Computed values

Sb substituting for Si at the coincidence interface of C54 TiSi2(001) with Si-terminated 3C-SiC(111), substituting for Si 1.1 Å from the interface plane, one solute atom per 0.59 nm², matched at 3:7 surface cells, rotated by 10.7°, SiC strained by 1.6% and 1%, with a the shortest axis and c the longest by DFT (r2SCAN) (remark: not checked against measurements; an idealized interface, with no sites tried inside the SiC) => E_seg vs. substitutional solute in bulk TiSi2 (E_seg < 0: segregation favored) 0.06 eV
the aqueous cleavage of the Si-N bond of Si(NHSiH3)2F-NHSiH3 (a cluster model of silicon nitride) by F⁻, 3 further explicit waters, etchant at 1 mol/L, associative path by r2SCAN-D4/SMD//B3LYP-D4 (remark: this method missed its lab check) => relative Gibbs energy of the pre-reactive complex (25 °C, separated reactants as zero) 19.1 kJ mol⁻¹, ΔG at 25 °C from the separated reactants to the first transition state (Si–O bond formation with hydrogen transfer) 60.2 kJ mol⁻¹, G(first intermediate, adduct) − G(separated reactants) at 25 °C 31.9 kJ mol⁻¹, free energy at 25 °C of the second activated complex (2 hydrogen transfers) relative to the sum of the individual reactant free energies 55.0 kJ mol⁻¹, G(INT2, adduct) − G(separated reactants) at 25 °C 25.3 kJ mol⁻¹, relative Gibbs energy of the third transition state (Si-F bond formation, 25 °C, separated reactants = 0) 72.7 kJ mol⁻¹
lanthanum- and silicon-doped Pca2_1 ZrO2 with the two dopants on 6.25% and 3.12% of the cation sites respectively and 1.56% of the O sites vacant for charge compensation, fully relaxed, single Zr29La2SiO63 SQS by DFT-LDA (remark: the polar phase is strongly distorted; the cell is held, and may deform if free) => mean static dielectric constant at fixed strain 33.6, static k value along the long a-axis at fixed strain 27.5, κ along b (static, fixed strain) 29.9, static dielectric constant parallel to the polarization axis c at constant strain 43.4
Si-I, (Zn_Si–O_i) defect complex, charge -1, spin 1/2, about Cs symmetry, nucleus: Si with 4 Si at 2.32 to 2.37 Å, 2.32 Å from the atom with the most spin, mean of 2 alike by hybrid DFT (HSE06) => spin-up minus spin-down electron count in the atom's Voronoi cell 0.033 electrons, integrated s spin density inside the atomic PAW sphere 0.003 electrons, integrated p spin density inside the atomic PAW sphere 0.008 electrons, d contribution to the site's PAW-sphere spin magnetisation 0.003 electrons
gaseous CoCp2 by PBE0-D3(BJ) (remark: a ground state's spin is unsure) => smallest Co-C interatomic distance, central atom to ligand 2.072 angstrom, longest Co-C bond length, centre to ligand 2.133 angstrom, intrinsic atomic orbital (IAO) charge of the central Co atom 0.94 e, net Bader charge on the Co center 0.75 e
gas-phase dissociation tmeda → (CH3)2NCH2CH2 + NMe2, parent molecule: tetramethylethylenediamine by B2GP-PLYP-D3(BJ)//ωB97X-D3(BJ) (remark: not checked against measurements) => energy required to break the bond at T = 0 K 3.19 eV
bulk solid phase of AlF3 in R-3c, etch reaction AlF3(s) + 2 PMe3(g) → AlF3(PMe3)2(g) by r2SCAN+rVV10 => overall reaction energy, normalized per atom removed 1.10 eV
dissociation of adsorbed Rh(CH2CHCHCH2) into adsorbed Rh(CH2CHCCH2) and H on Rh(211) by RPBE//rev-vdW-DF2 (remark: this method puts whole depositions too far uphill) => reaction energy with each species adsorbed separately 0.25 eV